DFT results

| formula | space group | system | functional | intragranular κ_lat along the a axis (grain size 100 nm) [W/mK] | lattice thermal conductivity along the b axis within a single 100 nm grain [W/mK] | intragranular κ_lat along the c axis (grain size 100 nm) [W/mK] |
|---|---|---|---|---|---|---|
| NaNdSe2 | R-3m | at 300 K | r²SCAN+rVV10 | 3.6 | 3.6 | 1.1 |